{"compound": "2H-stannic sulfide", "system": "2D sheet, 2 layers", "method": "PBE0@PBE", "theoretical band gap [eV]": 3.0, "experiment": "SnS2 (P-3m1): band gap = 2.27 eV (monolayer)"}
{"compound": "ZrO2 (zirconium(IV) oxide)", "space_group": "#137", "system": "(100) face, 7.2 Å film", "method": "r2SCAN", "theoretical band gap [eV]": 4.0, "experiment": "bulk ZrO2 (tetragonal, P42/nmc): band gap = 5.8 eV"}